Computed values

orthorhombic TaZr2Ru4Ge2Si2 (Immm) by DFT (PBEsol) => lowest optical phonon at the zone centre (negative if imaginary) 75.70 cm⁻¹
monoclinic C22H14N2 (P21/c), external pressure of 1.5 GPa by HSE06+D3(BJ) => lowest optical phonon at the zone centre (negative if imaginary) 46.86 cm⁻¹